First-principles data

Calculations on the gas-phase dissociation MnCp(CO)2(N2) → MnCp(CO)2 + N2 with B2GP-PLYP-D3(BJ)//ωB97X-D3(BJ) (remark: not checked against measurements; the double hybrid and the other functionals disagree; a ground state's spin is unsure; spin-contaminated) yield a bond dissociation energy at 0 K of 1.88 eV.